r²SCAN with semicore states predicts that a Zn atom (bonded to 4 O at 1.90 to 2.08 Å) in a-InGaZnO4 model prepared by cooling at 3 K/ps (defect-free, quenched sample 5) (remark: such values missed their lab check; a learned potential made the glass) has a quadrupole coupling C_Q of ⁶⁷Zn of -19.9 MHz.